Computed values

[DFT-r2SCAN] MoRh4Pt7 in P-1: nearest neighbours (Mo–Pt) = 2.72 Å, nearest neighbours (Pt–Pt) = 2.72 Å, nearest neighbours (Rh–Pt) = 2.72 Å
[DFT-r2SCAN] tetragonal Na3Mg2H7 in I4/mmm, #139: nearest neighbours (Mg–H) = 1.90 Å, nearest neighbours (Na–H) = 2.24 Å
[DFT-r2SCAN] rhombohedral PbMn4S8 in R-3m, #166: nearest neighbours (Mn–S) = 2.37 Å, nearest neighbours (Pb–S) = 2.91 Å
[DFT-r2SCAN] tetragonal Pd9AuIn2 in P4/mmm, #123: nearest neighbours (Pd–In) = 2.80 Å, nearest neighbours (Pd–Pd) = 2.80 Å, nearest neighbours (Pd–Au) = 2.81 Å
[DFT-r2SCAN] monoclinic TlCd2InF8 in P2/m, #10: nearest neighbours (In–F) = 2.07 Å, nearest neighbours (Cd–F) = 2.21 Å, nearest neighbours (Tl–F) = 2.55 Å
[DFT-r2SCAN] monoclinic SrAg2In3 in C2/m, #12: nearest neighbours (Ag–In) = 2.74 Å, nearest neighbours (Sr–Ag) = 3.50 Å
[DFT-r2SCAN] Gd2GeMoO8 in I-4: nearest neighbours (Ge–O) = 1.78 Å, nearest neighbours (Mo–O) = 1.78 Å, nearest neighbours (Gd–O) = 2.37 Å
[DFT-r2SCAN] rhombohedral CaAu4In2Al in R-3m, #166: nearest neighbours (Au–In) = 2.71 Å, nearest neighbours (Au–Al) = 2.74 Å, nearest neighbours (Ca–Au) = 3.19 Å
[r²SCAN+U+rVV10] triclinic Tl2GaTiCl6 in P-1, #2: nearest neighbours (Ti–Cl) = 2.42 Å, nearest neighbours (Ga–Cl) = 2.89 Å, nearest neighbours (Tl–Cl) = 3.17 Å
[DFT-r2SCAN] monoclinic Pd4Pt2Bi in C2/m, #12: nearest neighbours (Pd–Pd) = 2.76 Å, nearest neighbours (Pt–Pt) = 2.76 Å, nearest neighbours (Pd–Pt) = 2.77 Å, nearest neighbours (Pd–Bi) = 2.81 Å
[DFT-r2SCAN] cubic Au7As in Fm-3m, #225: nearest neighbours (Au–As) = 2.93 Å, nearest neighbours (Au–Au) = 2.93 Å
[DFT-r2SCAN] tetragonal Ca2Ir4GaGe3 in P-4m2, #115: nearest neighbours (Ir–Ge) = 2.46 Å, nearest neighbours (Ir–Ga) = 2.50 Å, nearest neighbours (Ca–Ge) = 3.20 Å